Computed values

Crystal, Symmetry, Case, Method, Result
tetragonal VPd2Au, P4/mmm, "under uniaxial strain of +1.5% in the [100] direction, other dimensions fixed", r2SCAN, mean distance to the closest neighbouring atom 2.680 angstrom; shortest bond length from Au to its first coordination sphere 2.762 angstrom; largest Au–ligand distance in the first coordination shell 2.929 angstrom
Ba2ZrTiO6, C2/m, on the lattice of Sr2ZrTiO6, HSE06, mean distance to the closest neighbouring atom 2.130 angstrom; mean Ba-site bond distance (CN = 12) 2.833 angstrom
orthorhombic LaTi3, Cmmm, using the LaSc3 cell parameters, PBEsol, mean distance to the closest neighbouring atom 3.287 angstrom; mean Ti-site bond distance (CN = 12) 3.308 angstrom
orthorhombic AgCuAl2, Cmme, using the IrCuAl2 cell parameters, r2SCAN, mean distance to the closest neighbouring atom 2.525 angstrom; mean Ag-site bond distance (CN = 14) 2.785 angstrom
orthorhombic TiCuB, Cmcm, "-2.25% (001) biaxial strain, out-of-plane dimension fixed", r2SCAN, mean distance to the closest neighbouring atom 2.084 angstrom; shortest bond length from B to its first coordination sphere 1.748 angstrom; largest B–ligand distance in the first coordination shell 1.748 angstrom
monoclinic Ba2AgAuO4, C2/m, [100]–[001] shear strain: +2.25%, HSE06, mean distance to the closest neighbouring atom 2.175 angstrom; shortest bond length from Ba to its first coordination sphere 2.685 angstrom; largest Ba–ligand distance in the first coordination shell 2.754 angstrom
orthorhombic Nb2Ru5Ir, Amm2, using the V2Ru5Ir cell parameters, r2SCAN, mean distance to the closest neighbouring atom 2.622 angstrom; mean Nb-site bond distance (CN = 12) 2.675 angstrom
zinc silicate-III, -, "+1% (010) biaxial strain, out-of-plane dimension fixed", r2SCAN, mean distance to the closest neighbouring atom 1.729 angstrom; shortest bond length from O to its first coordination sphere 1.632 angstrom; largest O–ligand distance in the first coordination shell 1.637 angstrom
hexagonal ordered W0.25Mo0.75Se2, P-6m2, "under uniaxial strain of +1.5% in the [11-20] direction, other dimensions fixed", r2SCAN+D3(BJ), mean distance to the closest neighbouring atom 2.524 angstrom; shortest bond length from Mo to its first coordination sphere 2.523 angstrom; largest Mo–ligand distance in the first coordination shell 2.534 angstrom
tetragonal yttrium oxytelluride, I4/mmm, using the La2O2Te cell parameters, r2SCAN, mean distance to the closest neighbouring atom 2.585 angstrom; mean Y-site bond distance (CN = 4) 2.309 angstrom
hexagonal GaB2, P6/mmm, using the AlB2 cell parameters, PBEsol, mean distance to the closest neighbouring atom 1.947 angstrom; mean Ga-site bond distance (CN = 12) 2.378 angstrom
monoclinic Ag2CdSiSSe3, Cm, "+2% (001) biaxial strain, out-of-plane dimension fixed", HSE06, mean distance to the closest neighbouring atom 2.382 angstrom; shortest bond length from Ag to its first coordination sphere 2.587 angstrom; largest Ag–ligand distance in the first coordination shell 2.705 angstrom
Pb2SnSe3, P21/m, on the lattice of Pb2SnS3, PBEsol, mean distance to the closest neighbouring atom 2.900 angstrom; mean Se-site bond distance (CN = 6) 2.926 angstrom
tetragonal ordered Cd0.25Zn0.75O, P-4m2, "under uniaxial strain of +1% in the [001] direction, other dimensions fixed", HSE06, mean distance to the closest neighbouring atom 2.017 angstrom; shortest bond length from Zn to its first coordination sphere 1.993 angstrom; largest Zn–ligand distance in the first coordination shell 1.994 angstrom
Na2CsNbO4, I-42m, "-3% biaxial strain in the (001) plane, other dimensions held", r2SCAN, mean distance to the closest neighbouring atom 2.092 angstrom; shortest bond length from O to its first coordination sphere 1.850 angstrom; largest O–ligand distance in the first coordination shell 1.850 angstrom
rhombohedral Hf2TaCN, R3m, using the Hf2ZrCN cell parameters, r2SCAN, mean distance to the closest neighbouring atom 2.294 angstrom; mean Ta-site bond distance (CN = 3) 2.260 angstrom